Simulation summary

- isolated neutral Al–Sb atom pair, lowest potential curve found, separated-atom asymptote set to zero: scalar-relativistic LDA (remark: not checked against measurements) interaction energy (0.2 Å apart) 11613.2 eV, interaction energy (0.25 Å apart) 7155.4 eV, interaction energy (0.3 Å apart) 4760.4 eV, interaction energy (0.35 Å apart) 3313.2 eV, interaction energy (0.45 Å apart) 1686.8 eV, interaction energy (0.5 Å apart) 1245.6 eV
- α-cristobalite SiO2(101) with 4.9 single silanols per nm², C atom (in C8H8O2Ru; bonded to 2 H and 2 C; one of 2 alike) of the adsorbed product of the step Ru(chd)(CO)3 → Ru(chd)(CO)2* + CO (chd = 1,3-cyclohexadiene), coverage 0.61 per nm²: r²SCAN ΔSCF on r²SCAN+rVV10 geometries (remark: its lab check passed, but had no case like this; the product may have lower forms) core-level C 1s binding energy (from the vacuum level of the adsorbate-free surface, calibrated to one measured line) 290.04 eV
- monoclinic HfO2(010) between TiN(001) electrodes with 3.7 more O per nm², O atom (bonded to 1 Nb at 1.80 Å and 1 Ti at 1.97 Å with an angle of 122°; bonded to the added Nb; 1.9 Å into the monoclinic HfO2(010) from the electrode's outer plane) at Nb on Hf's site (2.9 Å into the monoclinic HfO2(010) from the electrode's outer plane) in a stack: DFT (r2SCAN) (remark: one small model of the interface) Bader charge of O (ground state) -1.11 e, gain of electrons on the atom with a core hole (in the bands within about 1 eV of the Fermi level) 0.01
- AlMe2F adsorbed on hydroxylated α-Al2O3(0001), with 15.3 bridging OH per nm², molecular adsorbate, areal density 0.73 nm⁻²: RPBE-D3//r²SCAN+rVV10 (remark: not checked against measurements; counts from the monomer, though the vapour can be largely dimers) adsorption energy (negative if bound) -1.76 eV
- monoclinic hafnia, substitutional Te on the O site, 3-fold Hf-coordinated O site, mean distance 2.08 Å, total magnetic moment 0 μB for q = 0 and 1 μB for q = -1: hybrid DFT (HSE06) (remark: from an extrapolated curve; such barriers missed their lab check, and real ones can be far lower) classical capture barrier from the configuration-coordinate curves (electron capture at charge 0) 0.05 eV, Marcus capture barrier (electron capture at charge 0) 0.07 eV
- the reaction Pt(MeCp)(CH3)3* + H* → Pt(CH3)3* + MeCpH* on Si-terminated PtSi(011) (axes b < a < c), MeCpH: 1-methylcyclopentadiene: r²SCAN+rVV10//rev-vdW-DF2 (remark: the same calculation in rev-vdW-DF2 missed its lab check; the saddle is only one stage's, and another may be higher; a much lower path may exist; DFT didn't follow the whole path) activation barrier from the separately adsorbed reactants 1.54 eV
- Mo (Im-3m), Br migration by the interstitial mechanism, under 1 bar each of HBr and H2, as if the solution stayed dilute and no compound formed: r²SCAN+rVV10 + harmonic transition-state theory on rescaled r²SCAN geometries and vibrations (remark: not checked against measurements; the small cell strains the interstitial, raising its energy; the small cell strains the saddle, raising its energy; rough, as the barrier is comparable to kT) log10 of the permeability in atoms/(m s) (100 °C) -107.3, log10 of the permeability in atoms/(m s) (400 °C) -52.2, log10 of the permeability in atoms/(m s) (800 °C) -26.6
- an N vacancy near the interface of SiO2 on Si3N4, 3.1 Å into the amorphous Si3N4 from interface 1, at a site bonded to 3 Si: hybrid DFT (HSE06) (remark: one site in one model; a metastable level; a nearby site is lower; a lower state of another sort isn't counted; not converged with the cell's size; this method missed its lab check; includes rebonding) vertical level above valence band of amorphous Si3N4 (charge -2 to -3) 4.79 eV, relaxation energy after the vertical transition (charge -2 to -3) 2.06 eV, vertical level above valence band of amorphous Si3N4 (charge -3 to -2) 2.08 eV, relaxation energy after the vertical transition (charge -3 to -2) 0.65 eV, mass-weighted displacement ΔQ between the charge states (-2/-3) 10.1 amu^½ Å